Simulation summary

crystal & theory & remark & thermochemical threshold energy at 0 K [eV] \\
\hline
gas-phase dissociative ionization e⁻ + TeH(NEtMe) → Te(NEtMe)⁺ + H + 2 e⁻ & CCSD(T)//ωB97X-D3(BJ) & not checked against measurements; a ground state's spin is unsure & 9.79 \\
gas-phase ion-pair formation e⁻ + Mo(MeCp)2 → Mo(MeCp)⁺ + MeCp⁻ + e⁻ & r2SCAN-D4//ωB97X-D3(BJ) & not checked against measurements & 9.36 \\